At the r2SCAN+rVV10 level, Sb_1 on Mo(110) shows a d<sub>min</sub>(adatom–Mo) at the saddle point of the lowest-energy hopping path of 2.68 Å, a height above the topmost atom of the clean surface at the saddle point of the lowest-barrier hop of 2.24 Å, an atoms-in-molecules (AIM) charge at the saddle point of the minimum-barrier hop of -0.34 e and an abs(m<sub>s</sub>) of the adatom from Hirshfeld partitioning, saddle point of the lowest-barrier hop of 0.00 μB.